LiVC2O6 [R-3] by PET-OMat-S (machine-learned potential) → elastic constant C44 22.31 GPa, Poisson's ratio (Hill average) 0.257, longitudinal speed of sound in a polycrystal 6.439 km/s, transverse speed of sound in a polycrystal 3.683 km/s, elastic Debye temperature 571.3 K
cubic barium uranium cobalt sulfide (Ba2UCoS6) [Fm-3m] by SevenNet-l3i5 (machine-learned potential) (remark: without LO-TO splitting) → highest zone-center phonon 342 cm⁻¹
orthorhombic GeNbO4 [Cmmm], -1% isotropic strain within the (001) plane by GGA-PBEsol → density of states within about 0.2 eV of the Fermi level 0.256 states/eV per atom, energy relative to the unstrained cell 3.089 meV/atom, mean in-plane stress, positive in tension -4.466 GPa
rhombohedral C2CaCl6O6S2 [R-3] by SOGGA (remark: doubtful: it includes the strain energy of another functional's geometry) → formation energy -1.10 eV per atom
orthorhombic bismuth hydride (BiH3) [Ama2] by sX-LDA → theoretical smallest direct gap 3.185 eV
orthorhombic Cl3OP [Pmn21], at 4.5 gigapascals by rev-vdW-DF2 → onset of strong absorption (10 per μm) 4.685 eV, reflectance at 589 nm 10.49 %, refractive index at 589 nm 1.958, extinction coefficient at 589 nm 0.000, refractive index at 193 nm 2.413, extinction coefficient at 193 nm 0.593
Fe6Si [R-3m], at 5 GPa by r²SCAN → magnetic moment 1.96 μB per atom
tetragonal BiNSe2U2 [P-4m2] by SevenNet-0 (machine-learned potential) (remark: without LO-TO splitting) → highest zone-center phonon 172 cm⁻¹
monoclinic silver bismuth fluoride (AgBi2F8) [C2/m], at 15 gigapascals by mBEEF → density of states within about 0.4 eV of the Fermi level 0.449 states/eV per atom
tetragonal Sc-Cu-Ga compound ScCu2Ga4 [I4/mmm], at 8 gigapascals by GGA-PBEsol → volume 14.1 Å³ per atom
hexagonal hafnium zirconium carbide (HfZrC2) [P63/mmc] by WC → density of states within about 0.4 eV of the Fermi level 0.187 states/eV per atom
orthorhombic cadmium strontium rhodium oxide (CdSr2RhO5) [Immm] by SevenNet-0 (machine-learned potential) → volume 14.7 Å³ per atom